Relaxed structures from a DFT study of the etch step (*Ge)Ge(OH)3 + H(g) → *Ge• + GeH(OH)3(g) (H• breaking the last Ge-Ge back bond) on Ge(111), with one H on each top Ge atom

They can include metastable forms and reference structures, such as a clean host or a free molecule. Learned potentials proposed many of the starting structures, and made any amorphous part.

A slab (55 Ge, 20 H and 3 O atoms), relaxed in r2SCAN+rVV10 with the first 27 atoms held:
78
Lattice="11.9997 0 0 -5.9999 10.3921 0 0 0 25" pbc="T T F"
H 0 0 6
H 4 0 6
H 8 0 6
H -2 3.464 6
H 2 3.464 6
H 6 3.464 6
H -4 6.928 6
H 0 6.928 6
H 4 6.928 6
Ge 0 0 7.541
Ge 4 0 7.541
Ge 8 0 7.541
Ge -2 3.464 7.541
Ge 2 3.464 7.541
Ge 6 3.464 7.541
Ge -4 6.928 7.541
Ge 0 6.928 7.541
Ge 4 6.928 7.541
Ge 0 2.309 8.358
Ge 4 2.309 8.358
Ge 8 2.309 8.358
Ge -2 5.773 8.358
Ge 2 5.773 8.358
Ge 6 5.773 8.358
Ge -4 9.237 8.358
Ge 0 9.237 8.358
Ge 4 9.237 8.358
Ge 0.003 2.307 10.794
Ge 4.002 2.306 10.793
Ge 8.001 2.308 10.794
Ge -1.999 5.771 10.795
Ge 2.004 5.768 10.795
Ge 6.001 5.771 10.796
Ge -3.997 9.237 10.794
Ge -0.003 9.238 10.792
Ge 4.004 9.238 10.794
Ge 2.004 1.153 11.613
Ge 6.004 1.152 11.611
Ge 10.003 1.154 11.612
Ge 0.004 4.616 11.611
Ge 4.005 4.612 11.616
Ge 8.003 4.617 11.614
Ge -1.998 8.079 11.614
Ge 2 8.082 11.597
Ge 6.006 8.081 11.611
Ge 6.005 1.155 14.049
Ge 1.998 8.093 14.033
Ge 2.005 1.154 14.054
Ge 10.005 1.153 14.051
Ge 0.009 4.608 14.051
Ge 4.009 4.597 14.06
Ge 8.001 4.615 14.053
Ge -2.005 8.082 14.056
Ge 6.018 8.088 14.053
Ge 0.005 0.002 14.842
Ge 4.008 0 14.837
Ge 8.005 0.002 14.837
Ge -1.995 3.462 14.834
Ge 2.005 3.458 14.85
Ge 0.006 6.923 14.817
Ge 4.003 6.925 14.789
Ge 6.013 3.456 14.853
Ge 8.004 6.918 14.851
H 0.007 0.005 16.382
H 6.022 3.442 16.389
H -1.989 3.459 16.376
H 2.001 3.459 16.388
H 0.017 6.922 16.367
H 8 6.919 16.39
H -1.989 10.39 16.378
H 2.009 10.375 16.378
Ge 3.976 6.946 17.211
H 1.722 7.436 17.563
O 4.159 5.253 17.715
O 2.553 7.701 17.972
O 5.292 7.835 18
H 4.958 8.66 18.367
H 4.35 5.19 18.658

A slab (55 Ge, 20 H and 3 O atoms), relaxed in r2SCAN+rVV10 with the first 27 atoms held:
78
Lattice="11.9997 0 0 -5.9999 10.3921 0 0 0 25" pbc="T T F"
H 0 0 6
H 4 0 6
H 8 0 6
H -2 3.464 6
H 2 3.464 6
H 6 3.464 6
H -4 6.928 6
H 0 6.928 6
H 4 6.928 6
Ge 0 0 7.541
Ge 4 0 7.541
Ge 8 0 7.541
Ge -2 3.464 7.541
Ge 2 3.464 7.541
Ge 6 3.464 7.541
Ge -4 6.928 7.541
Ge 0 6.928 7.541
Ge 4 6.928 7.541
Ge 0 2.309 8.358
Ge 4 2.309 8.358
Ge 8 2.309 8.358
Ge -2 5.773 8.358
Ge 2 5.773 8.358
Ge 6 5.773 8.358
Ge -4 9.237 8.358
Ge 0 9.237 8.358
Ge 4 9.237 8.358
Ge 0.001 2.307 10.795
Ge 4.001 2.302 10.792
Ge 8.002 2.307 10.794
Ge -1.998 5.772 10.795
Ge 2 5.775 10.795
Ge 6.004 5.773 10.794
Ge -3.996 9.236 10.794
Ge 0 9.236 10.793
Ge 4.001 9.236 10.796
Ge 2.001 1.152 11.615
Ge 6.004 1.152 11.611
Ge 10.003 1.152 11.614
Ge 0.003 4.617 11.611
Ge 4.003 4.612 11.597
Ge 8.004 4.615 11.611
Ge -1.996 8.08 11.614
Ge 2 8.084 11.616
Ge 6.005 8.082 11.611
Ge 6.007 1.149 14.05
Ge 4.014 4.603 14.034
Ge 2.002 1.141 14.057
Ge 10.002 1.148 14.054
Ge 0 4.622 14.051
Ge 8.006 4.614 14.051
Ge -1.994 8.078 14.054
Ge 1.99 8.091 14.06
Ge 6.018 8.086 14.053
Ge -1.993 3.457 14.834
Ge 2.005 3.461 14.817
Ge 6.011 3.456 14.838
Ge -3.99 6.919 14.841
Ge 4.005 6.922 14.789
Ge -1.99 10.387 14.837
Ge 8.005 0.003 14.853
Ge 0.003 6.924 14.851
Ge 5.999 10.389 14.853
H 8.001 0.012 16.389
H -1.991 3.46 16.376
H 2.014 3.468 16.367
H 5.999 3.465 16.378
H -3.984 6.916 16.381
H 0.005 6.916 16.39
H -1.988 10.387 16.379
H 6 10.38 16.392
Ge 4.01 6.88 17.212
H 3.331 4.676 17.567
O 2.616 7.858 17.718
O 3.979 5.267 17.967
O 5.425 7.597 18.004
H 5.981 6.902 18.373
H 2.653 8.054 18.661

A slab (55 Ge, 20 H and 3 O atoms), relaxed in r2SCAN+rVV10 with the first 27 atoms held:
78
Lattice="11.9997 0 0 -5.9999 10.3921 0 0 0 25" pbc="T T F"
H 0 0 6
H 4 0 6
H 8 0 6
H -2 3.464 6
H 2 3.464 6
H 6 3.464 6
H -4 6.928 6
H 0 6.928 6
H 4 6.928 6
Ge 0 0 7.541
Ge 4 0 7.541
Ge 8 0 7.541
Ge -2 3.464 7.541
Ge 2 3.464 7.541
Ge 6 3.464 7.541
Ge -4 6.928 7.541
Ge 0 6.928 7.541
Ge 4 6.928 7.541
Ge 0 2.309 8.358
Ge 4 2.309 8.358
Ge 8 2.309 8.358
Ge -2 5.773 8.358
Ge 2 5.773 8.358
Ge 6 5.773 8.358
Ge -4 9.237 8.358
Ge 0 9.237 8.358
Ge 4 9.237 8.358
Ge 0.002 2.308 10.795
Ge 4.001 2.304 10.793
Ge 8.003 2.308 10.796
Ge -1.997 5.772 10.795
Ge 1.999 5.77 10.794
Ge 6.002 5.774 10.796
Ge -3.997 9.236 10.793
Ge -0.003 9.237 10.793
Ge 4.004 9.236 10.796
Ge 2.003 1.151 11.613
Ge 6.004 1.153 11.615
Ge 10.004 1.152 11.613
Ge 0.002 4.615 11.616
Ge 4.003 4.612 11.603
Ge 8.003 4.617 11.612
Ge -1.998 8.08 11.614
Ge 2 8.081 11.602
Ge 6.007 8.083 11.616
Ge 3.993 4.604 14.042
Ge 1.988 8.076 14.041
Ge 5.998 1.148 14.059
Ge 2.001 1.153 14.052
Ge 10.013 1.151 14.053
Ge 0.004 4.615 14.057
Ge 8.009 4.622 14.052
Ge -1.996 8.077 14.053
Ge 6.019 8.088 14.06
Ge -1.996 3.459 14.837
Ge 1.999 3.457 14.848
Ge 6.007 3.465 14.825
Ge -0.001 6.92 14.848
Ge 4.006 6.925 14.793
Ge -2.001 10.385 14.839
Ge 2.01 10.386 14.826
Ge 0.008 0 14.853
Ge -3.99 6.923 14.851
H 0.009 0.006 16.39
H 2.014 3.462 16.386
H 6.007 3.469 16.373
H 10.003 3.456 16.379
H -3.983 6.917 16.389
H 0.012 6.927 16.386
H -1.996 10.385 16.38
H 2.016 10.378 16.374
Ge 3.973 6.904 17.218
H 4.656 4.754 17.689
O 5.436 7.788 17.727
H 2.4 8.519 17.698
O 3.927 5.309 17.984
O 2.541 7.611 17.984
H 5.504 7.83 18.687

A slab (55 Ge, 20 H and 3 O atoms), relaxed in r2SCAN+rVV10 with the first 27 atoms held:
78
Lattice="11.9997 0 0 -5.9999 10.3921 0 0 0 25" pbc="T T F"
H 0 0 6
H 4 0 6
H 8 0 6
H -2 3.464 6
H 2 3.464 6
H 6 3.464 6
H -4 6.928 6
H 0 6.928 6
H 4 6.928 6
Ge 0 0 7.541
Ge 4 0 7.541
Ge 8 0 7.541
Ge -2 3.464 7.541
Ge 2 3.464 7.541
Ge 6 3.464 7.541
Ge -4 6.928 7.541
Ge 0 6.928 7.541
Ge 4 6.928 7.541
Ge 0 2.309 8.358
Ge 4 2.309 8.358
Ge 8 2.309 8.358
Ge -2 5.773 8.358
Ge 2 5.773 8.358
Ge 6 5.773 8.358
Ge -4 9.237 8.358
Ge 0 9.237 8.358
Ge 4 9.237 8.358
Ge 0.001 2.308 10.796
Ge 4.002 2.303 10.791
Ge 8.003 2.31 10.796
Ge -2 5.772 10.795
Ge 2 5.771 10.795
Ge 6.005 5.772 10.795
Ge -3.996 9.238 10.793
Ge -0.001 9.238 10.79
Ge 4.004 9.237 10.796
Ge 2.002 1.153 11.614
Ge 6.005 1.153 11.609
Ge 10.003 1.152 11.618
Ge 0.002 4.617 11.613
Ge 4.005 4.611 11.599
Ge 8.003 4.616 11.622
Ge -1.996 8.081 11.609
Ge 2 8.084 11.601
Ge 6.008 8.082 11.61
Ge 6.005 1.155 14.046
Ge 4.014 4.601 14.037
Ge -2 8.079 14.046
Ge 1.988 8.087 14.04
Ge 2.002 1.142 14.055
Ge 10.007 1.149 14.061
Ge -0.002 4.62 14.055
Ge 8.003 4.618 14.065
Ge 6.024 8.086 14.052
Ge -1.995 3.458 14.842
Ge 2.005 3.46 14.819
Ge 6.01 3.456 14.85
Ge 0 6.928 14.839
Ge 4.003 6.926 14.774
Ge -1.989 10.386 14.831
Ge 2.004 10.391 14.838
Ge -3.988 6.923 14.854
Ge -5.996 10.388 14.855
H 5.993 3.443 16.387
H -1.985 3.459 16.383
H 2.018 3.459 16.368
H -3.968 6.94 16.39
H 0.007 6.933 16.379
H -5.988 10.38 16.393
H -1.985 10.384 16.373
H 1.993 10.384 16.379
Ge 3.995 6.892 17.187
H 2.407 5.23 17.582
O 5.521 6.112 17.658
O 2.594 6.1 17.951
O 3.974 8.475 17.985
H 3.11 8.634 18.379
H 5.712 6.251 18.593

A slab (54 Ge and 17 H atoms), relaxed in r2SCAN+rVV10 with the first 27 atoms held:
71
Lattice="11.9997 0 0 -5.9999 10.3921 0 0 0 25" pbc="T T F"
H 0 0 6
H 4 0 6
H 8 0 6
H -2 3.464 6
H 2 3.464 6
H 6 3.464 6
H -4 6.928 6
H 0 6.928 6
H 4 6.928 6
Ge 0 0 7.541
Ge 4 0 7.541
Ge 8 0 7.541
Ge -2 3.464 7.541
Ge 2 3.464 7.541
Ge 6 3.464 7.541
Ge -4 6.928 7.541
Ge 0 6.928 7.541
Ge 4 6.928 7.541
Ge 0 2.309 8.358
Ge 4 2.309 8.358
Ge 8 2.309 8.358
Ge -2 5.773 8.358
Ge 2 5.773 8.358
Ge 6 5.773 8.358
Ge -4 9.237 8.358
Ge 0 9.237 8.358
Ge 4 9.237 8.358
Ge 0.006 2.305 10.791
Ge 4.009 2.319 10.793
Ge 8.008 2.305 10.791
Ge -1.993 5.768 10.791
Ge 2.017 5.774 10.791
Ge 5.999 5.773 10.792
Ge -4.004 9.224 10.793
Ge 0.022 9.224 10.794
Ge 4.007 9.222 10.791
Ge 9.997 1.149 11.622
Ge 2.001 1.154 11.615
Ge 5.994 1.153 11.615
Ge 0.004 4.623 11.622
Ge 7.993 4.623 11.624
Ge -2.001 8.088 11.615
Ge 3.996 4.63 11.66
Ge 2.007 8.078 11.661
Ge 5.988 8.08 11.659
Ge 2.006 1.151 14.046
Ge 6.022 1.152 14.046
Ge -1.987 8.065 14.046
Ge 10.011 1.136 14.058
Ge 0.021 4.618 14.057
Ge 8.003 4.616 14.06
Ge 4.015 4.757 14.1
Ge 2.144 7.999 14.103
Ge 5.887 7.999 14.1
Ge -1.996 3.461 14.828
Ge 2.036 3.48 14.823
Ge 5.969 3.477 14.822
Ge 0.036 6.949 14.821
Ge 7.972 6.948 14.822
Ge 1.999 10.349 14.821
Ge -1.995 10.389 14.816
Ge 6.004 10.352 14.823
Ge 4 6.928 15.377
H 0.004 0.011 16.365
H 8 0.012 16.363
H -1.994 3.46 16.369
H 1.991 3.454 16.364
H 6.014 3.451 16.364
H -3.982 6.921 16.363
H -0.012 6.921 16.363
H -1.995 10.389 16.358

A slab (54 Ge and 17 H atoms, net moment 1 μB), relaxed in r2SCAN+rVV10 with the first 27 atoms held:
71
Lattice="11.9997 0 0 -5.9999 10.3921 0 0 0 25" pbc="T T F"
H 0 0 6
H 4 0 6
H 8 0 6
H -2 3.464 6
H 2 3.464 6
H 6 3.464 6
H -4 6.928 6
H 0 6.928 6
H 4 6.928 6
Ge 0 0 7.541
Ge 4 0 7.541
Ge 8 0 7.541
Ge -2 3.464 7.541
Ge 2 3.464 7.541
Ge 6 3.464 7.541
Ge -4 6.928 7.541
Ge 0 6.928 7.541
Ge 4 6.928 7.541
Ge 0 2.309 8.358
Ge 4 2.309 8.358
Ge 8 2.309 8.358
Ge -2 5.773 8.358
Ge 2 5.773 8.358
Ge 6 5.773 8.358
Ge -4 9.237 8.358
Ge 0 9.237 8.358
Ge 4 9.237 8.358
Ge 0.002 2.308 10.794
Ge 4.002 2.304 10.794
Ge 8.002 2.308 10.794
Ge -1.998 5.771 10.794
Ge 2.002 5.772 10.797
Ge 6.002 5.772 10.797
Ge -3.995 9.237 10.794
Ge -0.001 9.238 10.794
Ge 4.002 9.236 10.797
Ge 2.003 1.152 11.61
Ge 6.004 1.153 11.61
Ge 10.003 1.153 11.613
Ge 0.003 4.616 11.613
Ge 4.004 4.618 11.611
Ge 8.004 4.616 11.613
Ge -1.997 8.08 11.61
Ge 2.005 8.08 11.611
Ge 6.002 8.08 11.61
Ge 2.005 1.151 14.047
Ge 6.004 1.151 14.047
Ge -1.995 8.08 14.047
Ge 10.005 1.151 14.052
Ge 0.005 4.616 14.052
Ge 4.005 4.62 14.064
Ge 8.005 4.616 14.052
Ge 2.008 8.078 14.065
Ge 6.001 8.077 14.064
Ge -1.994 3.46 14.833
Ge 2.005 3.458 14.833
Ge 6.007 3.458 14.833
Ge -3.991 6.925 14.833
Ge 0.003 6.925 14.833
Ge -5.992 10.39 14.833
Ge -1.994 10.388 14.83
Ge 2.004 10.391 14.833
Ge 4.006 6.924 14.861
H 0.015 0.006 16.375
H 8.001 0.007 16.375
H 2.001 3.447 16.375
H 6.015 3.447 16.375
H -1.992 3.459 16.375
H -3.978 6.923 16.375
H -0.006 6.923 16.375
H -1.992 10.387 16.372

A molecule (1 Ge, 4 H and 3 O atoms), relaxed in r2SCAN+rVV10:
8
pbc="F F F"
Ge 0.426 0.483 -0.965
O 1.555 -0.771 -0.322
H 2.464 -0.468 -0.252
O -0.559 0.929 1.175
H -1.026 1.771 1.203
O -0.984 -0.666 -0.955
H -0.663 -1.555 -0.761
H -1.215 0.276 0.878

A molecule (1 Ge, 4 H and 3 O atoms), relaxed in r2SCAN+rVV10:
8
pbc="F F F"
Ge -0.03 -0.362 0.26
O 0.441 0.829 1.468
H 0.952 1.545 1.079
O 1.341 -0.679 -0.795
H 1.082 -0.579 -1.716
O -1.226 0.279 -0.877
H -2.053 0.536 -0.462
H -0.506 -1.569 1.043

A slab (55 Ge, 21 H and 3 O atoms, net moment 1 μB), relaxed in r2SCAN+rVV10 with the first 27 atoms held:
79
Lattice="11.9997 0 0 -5.9999 10.3921 0 0 0 25" pbc="T T F"
H 0 0 6
H 4 0 6
H 8 0 6
H -2 3.464 6
H 2 3.464 6
H 6 3.464 6
H -4 6.928 6
H 0 6.928 6
H 4 6.928 6
Ge 0 0 7.541
Ge 4 0 7.541
Ge 8 0 7.541
Ge -2 3.464 7.541
Ge 2 3.464 7.541
Ge 6 3.464 7.541
Ge -4 6.928 7.541
Ge 0 6.928 7.541
Ge 4 6.928 7.541
Ge 0 2.309 8.358
Ge 4 2.309 8.358
Ge 8 2.309 8.358
Ge -2 5.773 8.358
Ge 2 5.773 8.358
Ge 6 5.773 8.358
Ge -4 9.237 8.358
Ge 0 9.237 8.358
Ge 4 9.237 8.358
Ge 0.006 2.311 10.803
Ge 4.001 2.304 10.796
Ge 7.997 2.313 10.803
Ge -1.997 5.773 10.794
Ge 2.002 5.768 10.796
Ge 6.002 5.771 10.798
Ge -3.993 9.237 10.79
Ge -0.004 9.239 10.79
Ge 4.004 9.235 10.8
Ge 2 1.15 11.61
Ge 6.007 1.152 11.614
Ge 10.003 1.155 11.596
Ge 0.002 4.615 11.615
Ge 4.004 4.611 11.612
Ge 8.006 4.617 11.614
Ge -1.996 8.08 11.614
Ge 1.999 8.085 11.59
Ge 6.008 8.086 11.601
Ge 1.991 1.157 14.045
Ge 2.003 8.092 14.02
Ge 6.009 8.096 14.035
Ge 6.015 1.161 14.052
Ge 0.008 4.603 14.051
Ge 4.001 4.594 14.053
Ge 8.008 4.602 14.051
Ge -1.991 8.078 14.051
Ge 4.004 0.003 14.817
Ge 6.009 3.465 14.85
Ge -3.996 6.919 14.822
Ge 0.015 6.92 14.826
Ge 4.006 6.922 14.77
Ge 2.002 3.455 14.851
Ge -1.991 3.576 15.009
Ge -5.889 10.329 15.019
Ge 1.921 10.335 14.99
Ge 10.016 1.154 15.425
H 4.006 0.008 16.359
H 2.004 3.436 16.387
H 6.009 3.461 16.389
H -3.998 6.925 16.362
H 0.031 6.935 16.363
H 1.448 10.033 16.44
H -1.988 4.126 16.454
H -5.404 10.045 16.459
H 9.993 1.16 16.971
Ge 3.984 7 17.18
H 3.12 9.118 17.646
O 2.596 6.021 17.702
O 3.923 8.639 17.878
O 5.42 6.334 17.977
H 5.946 7.043 18.362
H 2.65 5.809 18.64

A slab (55 Ge, 21 H and 3 O atoms, net moment 1 μB), relaxed in r2SCAN+rVV10 with the first 27 atoms held:
79
Lattice="11.9997 0 0 -5.9999 10.3921 0 0 0 25" pbc="T T F"
H 0 0 6
H 4 0 6
H 8 0 6
H -2 3.464 6
H 2 3.464 6
H 6 3.464 6
H -4 6.928 6
H 0 6.928 6
H 4 6.928 6
Ge 0 0 7.541
Ge 4 0 7.541
Ge 8 0 7.541
Ge -2 3.464 7.541
Ge 2 3.464 7.541
Ge 6 3.464 7.541
Ge -4 6.928 7.541
Ge 0 6.928 7.541
Ge 4 6.928 7.541
Ge 0 2.309 8.358
Ge 4 2.309 8.358
Ge 8 2.309 8.358
Ge -2 5.773 8.358
Ge 2 5.773 8.358
Ge 6 5.773 8.358
Ge -4 9.237 8.358
Ge 0 9.237 8.358
Ge 4 9.237 8.358
Ge 0.006 2.303 10.789
Ge 4.005 2.317 10.801
Ge 8.008 2.31 10.793
Ge -2 5.767 10.792
Ge 1.996 5.779 10.793
Ge 6.003 5.775 10.802
Ge -4.006 9.234 10.799
Ge 0.002 9.236 10.786
Ge 3.994 9.236 10.795
Ge 6.011 1.147 11.597
Ge 2.01 1.152 11.608
Ge 10.009 1.152 11.609
Ge 0.004 4.609 11.599
Ge 3.997 4.636 11.626
Ge 8.002 4.616 11.621
Ge -1.991 8.079 11.59
Ge 2.006 8.078 11.631
Ge 5.986 8.08 11.632
Ge 2.024 1.141 14.044
Ge 6.039 1.109 14.025
Ge 10.014 1.154 14.045
Ge -0.004 4.601 14.032
Ge -1.957 8.077 14.015
Ge 3.992 4.562 14.073
Ge 7.992 4.625 14.062
Ge 2.04 8.06 14.078
Ge 6.052 8.123 14.081
Ge 1.983 3.44 14.843
Ge 6.012 3.402 14.814
Ge 9.996 3.461 14.827
Ge -3.942 6.947 14.822
Ge 0.026 6.902 14.813
Ge -1.965 10.374 14.818
Ge 2.042 10.372 14.848
Ge 0.019 0.03 14.86
Ge 4.473 6.661 15.244
H 5.6 5.99 16.138
H -0.097 6.84 16.346
H 0.035 0.045 16.395
H 8.032 0.063 16.38
H 1.981 3.444 16.384
H 6.001 3.38 16.357
H -1.985 3.459 16.369
H -3.918 6.966 16.362
H -1.961 10.365 16.359
Ge 3.478 7.346 17.36
O 1.907 8.121 17.614
H 1.252 7.465 17.877
O 4.639 8.555 17.946
H 4.069 5.322 18.339
O 3.338 5.939 18.443
H 4.244 9.077 18.654

A slab (55 Ge, 20 H and 3 O atoms), relaxed in r2SCAN+rVV10 with the first 27 atoms held:
78
Lattice="11.9997 0 0 -5.9999 10.3921 0 0 0 27.5" pbc="T T F"
H 0 0 6
H 4 0 6
H 8 0 6
H -2 3.464 6
H 2 3.464 6
H 6 3.464 6
H -4 6.928 6
H 0 6.928 6
H 4 6.928 6
Ge 0 0 7.541
Ge 4 0 7.541
Ge 8 0 7.541
Ge -2 3.464 7.541
Ge 2 3.464 7.541
Ge 6 3.464 7.541
Ge -4 6.928 7.541
Ge 0 6.928 7.541
Ge 4 6.928 7.541
Ge 0 2.309 8.358
Ge 4 2.309 8.358
Ge 8 2.309 8.358
Ge -2 5.773 8.358
Ge 2 5.773 8.358
Ge 6 5.773 8.358
Ge -4 9.237 8.358
Ge 0 9.237 8.358
Ge 4 9.237 8.358
Ge 0.001 2.308 10.796
Ge 4.002 2.303 10.791
Ge 8.003 2.31 10.796
Ge -2 5.772 10.795
Ge 2 5.771 10.795
Ge 6.005 5.772 10.795
Ge -3.996 9.238 10.793
Ge -0.001 9.238 10.79
Ge 4.004 9.237 10.796
Ge 2.002 1.153 11.614
Ge 6.005 1.153 11.609
Ge 10.003 1.152 11.618
Ge 0.002 4.617 11.613
Ge 4.005 4.611 11.599
Ge 8.003 4.616 11.622
Ge -1.996 8.081 11.609
Ge 2 8.084 11.601
Ge 6.008 8.082 11.61
Ge 6.005 1.155 14.046
Ge 4.014 4.601 14.037
Ge -2 8.079 14.046
Ge 1.988 8.087 14.04
Ge 2.002 1.142 14.055
Ge 10.007 1.149 14.061
Ge -0.002 4.62 14.055
Ge 8.003 4.618 14.065
Ge 6.024 8.086 14.052
Ge -1.995 3.458 14.842
Ge 2.005 3.46 14.819
Ge 6.01 3.456 14.85
Ge 0 6.928 14.839
Ge 4.003 6.926 14.774
Ge -1.989 10.386 14.831
Ge 2.004 10.391 14.838
Ge -3.988 6.923 14.854
Ge -5.996 10.388 14.855
H 5.993 3.442 16.387
H -1.985 3.458 16.383
H 2.018 3.459 16.368
H -3.968 6.94 16.39
H 0.007 6.933 16.379
H -5.988 10.38 16.393
H -1.985 10.384 16.373
H 1.993 10.384 16.379
Ge 3.995 6.891 17.187
H 2.407 5.23 17.582
O 5.521 6.112 17.658
O 2.594 6.1 17.951
O 3.974 8.475 17.985
H 3.109 8.634 18.379
H 5.711 6.251 18.593

A molecule (1 Ge, 4 H and 3 O atoms), relaxed in r2SCAN+rVV10:
8
pbc="F F F"
Ge -0.432 -0.226 -0.043
O 0.733 -1.286 -0.837
H 1.47 -0.794 -1.211
O -0.669 1.25 -0.97
H -0.324 2.005 -0.484
O 0.218 0.375 1.49
H 0.712 -0.296 1.969
H -1.707 -1.03 0.087
